Relaxed structures from a DFT study of Ti on Si's site at the Si core of the 30° Shockley partial in SiC (F-43m)

They can include metastable forms and reference structures, such as a clean host or a free molecule. Learned potentials proposed many of the starting structures, and made any amorphous part.

The defect in the dipole's cell (C288Si287Ti), relaxed in r2SCAN:
576
Lattice="16.4965 -15.1155 0.7512 15.6266 15.1155 -0.6638 0 0 12.3218" pbc="T T T"
C 9.608 7.228 -0.27
Si 20.34 5.348 -0.162
C 20.321 7.226 -0.171
Si 11.405 7.852 -0.188
Si 22.091 7.862 -0.227
C 11.424 9.745 -0.169
Si 13.272 2.825 -0.088
Si 18.616 2.83 -0.071
C 13.223 4.71 -0.139
C 18.572 4.714 -0.119
Si 15.003 5.337 -0.118
C 14.987 7.224 -0.131
Si 16.767 7.85 -0.127
C 16.772 9.737 -0.105
Si 13.22 10.37 -0.109
Si 18.549 10.362 -0.124
C 18.57 12.247 -0.073
Si 11.667 0.3 0.043
Si 16.933 0.311 0.039
C 16.852 2.197 -0.049
C 13.27 12.262 -0.042
Si 15.071 12.898 -0.022
C 9.974 -0.363 0.116
Si 9.988 -2.252 0.229
Si 20.629 -2.198 0.192
C 22.52 -5.336 0.323
C 24.326 -2.754 0.343
Si 8.252 -4.815 0.365
Si 24.316 -4.683 0.392
C 8.273 -2.994 0.36
C 6.462 -5.39 0.452
Si 4.707 -2.234 0.546
Si 26.188 -2.19 0.634
C 4.738 -0.337 0.657
Si 3.051 0.319 0.741
C 31.694 -0.322 0.839
C 26.464 -0.349 0.89
Si 29.942 0.317 0.885
C 3.239 2.21 0.911
Si 5.06 2.82 0.974
Si 26.546 2.912 1.122
C 5.099 4.713 1.059
C 26.56 4.782 1.162
Si 6.905 5.318 1.191
Si 8.708 7.871 1.244
C 7.37 -0.502 1.259
Ti 24.709 0.502 1.349
C 8.786 2.145 1.319
C 24.766 2.454 1.253
C 10.525 4.701 1.331
Si 22.994 5.391 1.291
C 22.982 7.258 1.296
Si 10.566 2.809 1.387
Si 21.268 2.848 1.415
C 15.903 4.71 1.43
C 21.235 4.73 1.369
Si 12.314 5.333 1.384
Si 17.677 5.339 1.42
C 12.305 7.224 1.367
C 17.658 7.223 1.409
Si 14.093 7.851 1.406
Si 19.432 7.85 1.38
C 14.106 9.741 1.43
C 19.431 9.731 1.398
Si 15.893 10.369 1.446
C 14.18 2.195 1.477
C 19.514 2.204 1.474
Si 15.951 2.825 1.479
C 15.935 12.259 1.506
Si 17.722 12.894 1.494
C 22.973 -0.369 1.55
C 12.524 -0.325 1.622
C 17.84 -0.319 1.592
Si 9.001 0.269 1.572
Si 14.278 0.309 1.587
Si 19.594 0.318 1.571
C 14.409 -12.902 1.685
Si 16.19 -12.272 1.667
C 16.234 -10.382 1.728
Si 18.019 -9.757 1.741
Si 16.219 -4.719 1.74
C 16.17 -2.834 1.692
Si 12.608 -2.21 1.708
Si 17.939 -2.205 1.69
Si 12.7 -9.727 1.774
C 18.03 -7.867 1.765
C 12.695 -7.849 1.795
Si 14.467 -7.228 1.764
Si 19.817 -7.244 1.802
C 19.803 -5.357 1.785
C 14.446 -5.345 1.753
Si 10.887 -4.734 1.816
Si 21.588 -4.728 1.836
C 10.854 -2.852 1.781
C 21.54 -2.851 1.776
Si 7.359 -2.303 1.84
Si 23.315 -2.184 1.802
C 23.415 -7.888 1.922
Si 9.135 -7.246 1.896
C 9.124 -5.378 1.908
C 25.218 -5.333 1.969
Si 5.576 -4.763 2.008
C 5.59 -2.892 2.036
Si 27.025 -4.732 2.114
Si 5.8 0.274 2.113
C 27.067 -2.844 2.19
Si 28.884 -2.216 2.258
C 2.194 -0.326 2.275
Si 0.448 0.315 2.323
C 29.041 -0.321 2.41
Si 27.305 0.324 2.482
C 5.991 2.153 2.504
C 27.381 2.229 2.636
Si 25.661 5.385 2.727
Si 7.817 2.744 2.781
Si 23.889 2.934 2.835
C 7.814 4.663 2.768
C 23.874 4.798 2.82
Si 9.607 5.32 2.844
C 9.608 7.227 2.811
C 13.22 4.706 2.942
Si 20.342 5.35 2.918
C 14.987 7.223 2.949
C 20.323 7.23 2.909
Si 11.404 7.853 2.894
Si 22.094 7.868 2.853
C 11.421 9.748 2.914
C 11.483 2.183 2.97
C 16.855 2.197 3.031
C 22.155 2.225 2.954
Si 13.266 2.819 2.995
Si 18.617 2.831 3.009
C 18.573 4.715 2.96
Si 15.002 5.335 2.962
Si 16.769 7.851 2.953
C 16.778 9.74 2.975
Si 13.217 10.371 2.972
Si 18.559 10.367 2.956
C 13.261 12.263 3.042
C 18.602 12.258 3.005
C 15.188 -0.321 3.133
C 20.467 -0.311 3.145
Si 11.584 0.302 3.136
Si 16.941 0.311 3.118
Si 22.211 0.329 3.073
Si 15.059 12.897 3.06
C 17.063 -12.904 3.197
Si 13.534 -12.264 3.245
Si 18.859 -12.276 3.211
C 13.509 -2.84 3.247
Si 15.269 -2.206 3.22
C 9.79 -0.343 3.217
C 13.57 -10.374 3.299
C 18.906 -10.385 3.283
Si 20.702 -9.765 3.339
Si 15.349 -9.749 3.278
C 15.355 -7.861 3.301
Si 11.802 -7.234 3.348
Si 17.135 -7.236 3.302
C 11.785 -5.357 3.341
C 17.117 -5.349 3.29
Si 13.551 -4.723 3.294
Si 18.898 -4.723 3.308
C 18.847 -2.836 3.256
Si 9.944 -2.219 3.314
Si 20.62 -2.198 3.275
C 10.032 -7.866 3.408
C 20.72 -7.868 3.357
Si 22.515 -7.243 3.435
C 22.518 -5.336 3.404
C 24.319 -2.756 3.419
C 6.455 -5.373 3.533
Si 8.217 -4.735 3.452
Si 24.313 -4.683 3.472
C 8.179 -2.817 3.451
Si 4.769 -2.243 3.622
Si 26.167 -2.185 3.72
C 4.95 -0.349 3.713
Si 3.15 0.303 3.804
C 31.659 -0.323 3.925
Si 24.721 0.536 3.932
C 26.387 -0.307 4.012
Si 29.911 0.319 3.979
C 3.264 2.198 3.985
Si 5.075 2.809 4.047
C 5.105 4.708 4.132
Si 26.534 2.9 4.217
C 26.55 4.769 4.246
Si 6.907 5.317 4.268
Si 8.708 7.872 4.323
C 8.752 2.126 4.418
C 24.776 2.345 4.356
C 10.518 4.692 4.414
Si 22.992 5.391 4.375
C 12.303 7.221 4.446
C 22.981 7.258 4.376
Si 10.552 2.795 4.474
Si 21.263 2.848 4.495
C 15.904 4.71 4.51
C 21.232 4.731 4.451
Si 12.311 5.328 4.465
Si 17.677 5.339 4.5
C 17.657 7.222 4.489
Si 14.092 7.849 4.485
Si 19.431 7.849 4.461
C 14.107 9.74 4.508
C 19.428 9.728 4.482
Si 15.894 10.368 4.524
C 23.176 -0.278 4.632
Si 14.282 0.308 4.649
C 14.182 2.194 4.555
C 19.507 2.205 4.557
Si 15.952 2.825 4.558
C 15.938 12.258 4.579
Si 17.725 12.895 4.565
Si 16.183 -12.27 4.748
C 12.531 -0.328 4.67
C 17.827 -0.319 4.68
Si 19.577 0.318 4.658
C 14.397 -12.901 4.768
C 16.23 -10.38 4.809
Si 18.017 -9.752 4.822
C 18.031 -7.862 4.846
Si 14.465 -7.231 4.847
C 14.444 -5.347 4.836
Si 16.217 -4.721 4.823
C 10.855 -2.858 4.836
C 16.167 -2.836 4.776
Si 12.608 -2.213 4.775
Si 17.935 -2.204 4.773
Si 8.93 0.261 4.824
Si 12.693 -9.735 4.857
C 12.691 -7.855 4.878
Si 19.82 -7.237 4.883
C 19.812 -5.344 4.865
Si 10.888 -4.738 4.883
Si 21.601 -4.707 4.915
C 21.568 -2.813 4.853
Si 23.355 -2.142 4.886
C 23.416 -7.888 5.001
Si 9.135 -7.25 4.956
C 9.125 -5.383 4.954
C 25.217 -5.331 5.048
Si 5.573 -4.768 5.1
C 5.578 -2.901 5.148
Si 7.337 -2.297 5.101
Si 27.022 -4.725 5.194
C 27.056 -2.828 5.273
Si 28.875 -2.209 5.343
C 2.206 -0.324 5.317
Si 0.454 0.315 5.377
Si 5.723 0.291 5.365
C 28.995 -0.313 5.503
Si 27.235 0.34 5.586
C 5.959 2.178 5.603
C 7.342 -0.49 5.681
C 27.376 2.231 5.726
Si 25.655 5.387 5.809
Si 7.799 2.759 5.872
Si 23.892 2.908 5.905
C 7.809 4.672 5.85
C 23.878 4.78 5.894
Si 9.605 5.322 5.925
C 9.609 7.229 5.89
Si 22.091 7.861 5.933
C 11.5 2.185 6.048
C 22.157 2.226 6.029
C 13.223 4.709 6.021
C 18.571 4.714 6.042
Si 15.004 5.337 6.042
Si 20.339 5.348 5.999
C 14.987 7.223 6.029
C 20.321 7.226 5.99
Si 16.767 7.85 6.033
Si 11.405 7.853 5.972
C 11.424 9.749 5.989
Si 13.22 10.371 6.05
Si 18.549 10.362 6.036
Si 22.248 0.343 6.129
C 16.851 2.197 6.114
Si 13.272 2.824 6.073
Si 18.615 2.831 6.09
C 16.773 9.736 6.055
C 18.571 12.247 6.086
C 13.269 12.263 6.115
Si 15.069 12.898 6.136
C 15.171 -0.32 6.218
C 20.495 -0.305 6.2
Si 11.667 0.3 6.204
Si 16.931 0.311 6.202
C 17.066 -12.904 6.27
Si 13.528 -12.266 6.33
Si 18.863 -12.276 6.284
C 13.499 -2.836 6.329
C 18.854 -2.832 6.334
Si 15.262 -2.205 6.301
Si 20.629 -2.189 6.349
C 9.975 -0.363 6.277
C 13.567 -10.376 6.381
C 18.908 -10.385 6.357
Si 20.705 -9.768 6.415
Si 15.347 -9.749 6.36
C 15.355 -7.862 6.382
C 20.722 -7.869 6.436
Si 11.797 -7.232 6.429
Si 17.136 -7.235 6.383
C 11.775 -5.351 6.422
C 17.12 -5.347 6.37
Si 13.545 -4.721 6.375
Si 18.901 -4.719 6.388
Si 9.988 -2.252 6.39
C 10.022 -7.854 6.489
Si 22.516 -7.242 6.514
C 22.519 -5.334 6.484
Si 8.252 -4.816 6.526
C 8.273 -2.995 6.521
C 24.319 -2.761 6.502
C 6.462 -5.391 6.613
Si 24.314 -4.682 6.553
Si 4.708 -2.234 6.706
Si 26.148 -2.173 6.81
C 4.739 -0.337 6.816
Si 3.053 0.319 6.9
C 31.685 -0.321 6.995
Si 29.928 0.318 7.043
C 26.299 -0.283 7.106
C 3.241 2.211 7.071
Si 5.061 2.821 7.134
C 5.1 4.714 7.219
Si 26.524 2.895 7.294
C 26.545 4.766 7.327
C 7.37 -0.502 7.419
C 24.752 2.347 7.427
Si 6.905 5.319 7.352
Si 22.993 5.39 7.449
Si 8.709 7.872 7.404
C 8.786 2.145 7.479
Si 10.566 2.809 7.548
C 10.526 4.701 7.492
C 21.234 4.73 7.531
Si 12.314 5.333 7.544
C 12.305 7.224 7.525
C 22.982 7.257 7.456
Si 19.432 7.851 7.541
C 14.179 2.195 7.638
C 19.514 2.205 7.636
Si 15.95 2.825 7.64
Si 21.269 2.848 7.572
C 15.902 4.711 7.591
Si 17.676 5.34 7.581
C 17.657 7.224 7.57
Si 14.093 7.851 7.565
C 14.107 9.741 7.589
C 19.43 9.731 7.559
Si 15.894 10.369 7.605
C 23.087 -0.309 7.675
Si 9.002 0.269 7.733
Si 14.277 0.309 7.749
Si 19.597 0.32 7.726
C 15.937 12.259 7.663
Si 17.724 12.894 7.653
C 14.404 -12.902 7.845
Si 16.188 -12.272 7.827
C 12.523 -0.325 7.783
C 17.842 -0.318 7.755
Si 24.727 0.528 7.759
C 16.232 -10.381 7.889
Si 18.019 -9.755 7.902
Si 12.691 -9.736 7.937
C 18.032 -7.864 7.926
Si 14.464 -7.231 7.925
C 14.445 -5.347 7.914
C 19.81 -5.347 7.945
Si 16.219 -4.719 7.902
C 10.854 -2.853 7.942
C 16.171 -2.834 7.853
C 21.556 -2.823 7.933
Si 12.608 -2.21 7.869
Si 17.94 -2.203 7.851
C 12.69 -7.856 7.956
Si 19.82 -7.239 7.963
Si 10.887 -4.735 7.976
Si 21.597 -4.713 7.995
Si 7.359 -2.303 8.001
Si 23.334 -2.16 7.956
C 23.416 -7.886 8.082
Si 9.135 -7.247 8.056
C 9.124 -5.379 8.069
C 25.221 -5.331 8.128
Si 5.575 -4.762 8.168
C 5.59 -2.891 8.196
Si 27.028 -4.727 8.27
C 27.069 -2.834 8.341
Si 5.8 0.274 8.273
Si 28.888 -2.216 8.415
C 2.197 -0.326 8.431
Si 0.452 0.316 8.476
C 29.039 -0.321 8.563
Si 27.306 0.325 8.651
C 5.991 2.154 8.665
C 27.384 2.226 8.8
Si 7.818 2.744 8.942
C 7.814 4.663 8.929
Si 25.662 5.387 8.891
Si 23.892 2.952 8.992
C 23.876 4.803 8.977
Si 9.607 5.32 9.004
C 9.609 7.227 8.971
Si 22.092 7.872 9.011
C 11.482 2.184 9.131
C 22.165 2.227 9.114
C 13.219 4.707 9.102
C 18.573 4.716 9.121
Si 15.002 5.336 9.123
Si 20.34 5.351 9.077
C 14.987 7.224 9.11
C 20.322 7.232 9.07
Si 11.405 7.851 9.051
Si 16.769 7.852 9.114
C 11.424 9.745 9.069
C 16.778 9.741 9.136
Si 13.219 10.37 9.131
Si 18.559 10.367 9.117
Si 22.226 0.336 9.221
C 16.855 2.198 9.192
Si 13.265 2.819 9.156
Si 18.617 2.832 9.168
C 13.267 12.261 9.197
C 18.602 12.259 9.165
Si 15.065 12.897 9.217
C 15.189 -0.321 9.294
C 20.488 -0.309 9.296
Si 11.584 0.302 9.297
Si 16.941 0.312 9.278
C 17.066 -12.903 9.354
Si 13.534 -12.264 9.406
Si 18.86 -12.274 9.369
C 18.908 -10.383 9.443
Si 15.349 -9.748 9.439
C 13.51 -2.84 9.408
C 18.854 -2.832 9.416
Si 15.27 -2.206 9.381
Si 20.629 -2.195 9.435
C 9.79 -0.343 9.378
C 13.569 -10.374 9.46
Si 20.704 -9.763 9.499
C 15.355 -7.86 9.462
C 20.722 -7.865 9.517
Si 11.802 -7.234 9.509
Si 17.136 -7.234 9.463
C 11.785 -5.357 9.501
C 17.12 -5.346 9.451
Si 13.551 -4.723 9.455
Si 18.901 -4.72 9.469
Si 9.943 -2.219 9.475
C 10.032 -7.864 9.569
Si 22.517 -7.239 9.595
C 22.523 -5.33 9.563
Si 8.217 -4.734 9.612
Si 24.319 -4.678 9.631
C 8.179 -2.817 9.612
C 24.334 -2.748 9.578
C 6.454 -5.371 9.693
Si 4.769 -2.242 9.782
Si 26.188 -2.189 9.885
C 4.95 -0.349 9.873
Si 3.15 0.303 9.963
C 31.675 -0.323 10.076
Si 29.935 0.321 10.126
Si 24.789 0.529 10.131
C 3.264 2.198 10.145
C 26.439 -0.32 10.195
Si 5.075 2.809 10.207
C 5.106 4.708 10.292
Si 26.547 2.904 10.379
C 26.554 4.773 10.408
Si 6.907 5.317 10.428
C 24.787 2.349 10.51
Si 22.988 5.402 10.53
C 22.98 7.265 10.533
Si 8.709 7.871 10.484
C 8.752 2.126 10.579
Si 10.552 2.796 10.635
C 10.518 4.692 10.575
C 21.232 4.732 10.61
Si 12.311 5.329 10.625
C 12.303 7.221 10.606
Si 14.092 7.85 10.646
Si 19.431 7.849 10.622
C 19.428 9.729 10.643
C 14.182 2.195 10.716
C 19.51 2.205 10.715
Si 15.952 2.825 10.719
Si 21.265 2.85 10.652
C 15.903 4.71 10.671
Si 17.677 5.339 10.661
C 17.657 7.223 10.65
C 14.106 9.74 10.67
Si 15.894 10.369 10.685
C 15.937 12.259 10.74
Si 17.725 12.896 10.726
C 12.531 -0.328 10.831
C 17.832 -0.319 10.836
C 23.206 -0.272 10.789
Si 14.282 0.309 10.81
Si 19.581 0.32 10.81
C 14.406 -12.899 10.923
Si 16.188 -12.268 10.906
C 16.169 -2.834 10.936
Si 12.608 -2.212 10.936
Si 17.937 -2.204 10.933
C 16.233 -10.378 10.969
Si 18.019 -9.75 10.982
Si 12.697 -9.732 11.019
C 12.693 -7.852 11.039
C 18.033 -7.86 11.007
Si 14.466 -7.229 11.008
Si 19.822 -7.235 11.044
C 14.445 -5.346 10.997
C 19.815 -5.342 11.026
Si 10.888 -4.736 11.043
Si 16.218 -4.719 10.983
C 10.855 -2.857 10.997
C 21.575 -2.81 11.014
Si 23.367 -2.146 11.045
Si 8.929 0.262 10.985
Si 9.135 -7.246 11.116
C 9.125 -5.38 11.114
Si 21.605 -4.706 11.076
C 23.417 -7.888 11.161
C 25.22 -5.332 11.209
Si 5.572 -4.768 11.261
C 5.577 -2.9 11.309
Si 7.337 -2.296 11.262
Si 27.029 -4.736 11.352
C 27.074 -2.851 11.424
Si 28.891 -2.211 11.499
C 2.208 -0.324 11.479
Si 0.458 0.315 11.537
Si 5.722 0.291 11.527
C 29.059 -0.317 11.646
Si 27.317 0.326 11.731
C 7.341 -0.49 11.843
C 5.957 2.178 11.764
C 27.399 2.23 11.88
Si 7.798 2.759 12.033
C 7.808 4.672 12.011
C 23.876 4.802 12.043
Si 25.66 5.396 11.969
Si 23.892 2.939 12.051
Si 9.605 5.322 12.086
C 11.5 2.185 12.209
C 22.161 2.23 12.189
Si 22.228 0.342 12.283
C 17.068 -12.904 12.431
Si 18.864 -12.276 12.445
C 15.172 -0.32 12.377
C 20.486 -0.31 12.355
Si 13.542 -12.262 12.487
C 13.575 -10.372 12.541
C 18.909 -10.385 12.518
Si 15.352 -9.747 12.52
C 15.357 -7.86 12.542
Si 17.137 -7.235 12.544
C 17.12 -5.347 12.531
Si 13.547 -4.719 12.536
Si 18.901 -4.721 12.549
C 13.499 -2.835 12.489
C 18.853 -2.833 12.494
Si 15.263 -2.205 12.462
Si 20.705 -9.768 12.576
C 20.722 -7.87 12.597
C 10.024 -7.847 12.649
Si 11.799 -7.228 12.59
C 11.776 -5.348 12.583
Si 22.517 -7.244 12.674
